(10-11)-oriented MgZr$_{2}$ surface in C2/m, d$_{slab}$ = 8.2 Å by r2SCAN → workfunction 3.80 eV
Ni$_{5}$GaSe$_{2}$ in I4/mmm, isolated sheet, 1 ML by r2SCAN → workfunction 4.88 eV
(11-20)-oriented PtB surface in P-3m1, d$_{slab}$ = 6.1 Å by HISS+SOC → workfunction 5.12 eV
(110)-oriented CrPd$_{8}$ surface in I4/mmm, d$_{slab}$ = 11.6 Å by PBEsol (remark: not the ground state) → workfunction 5.09 eV
(001)-oriented NdTiGe surface in P4/nmm, d$_{slab}$ = 7.8 Å by PBEsol+SOC (remark: doubtful: the run may have ended in a false, metastable or unconverged electronic or spin state) → workfunction 2.56 eV
Hf$_{2}$PtSe$_{4}$Te$_{2}$, $\mathrm{Bi_{Te}}$ center (next to 2 Hf and 1 Pt) in a sheet, substitution level 1/10 by r2SCAN+D3(BJ) (remark: doubtful) → workfunction 4.75 eV
Sc$_{3}$RhGaAl$_{2}$Sn$_{2}$, film with its surfaces parallel to the (010) planes, ~12 Å slab cut parallel to {10-10} of the hexagonal parent structure, with Zr occupying the outermost Sc sites by PBEsol → workfunction 3.79 eV
CaLa4N4 in I4/m, (001) surface, 7.9 Å film by PBEsol → workfunction 2.25 eV